RbSbTe2 [R3m], (11-20) surface, 8.9 Å film by HISS → calculated minimum direct band gap 2.023 eV
Mo3S2Se3Te [Cm], two-dimensional (2D) nanosheet, layer count 1 by HISS → calculated band gap Eg 1.96 eV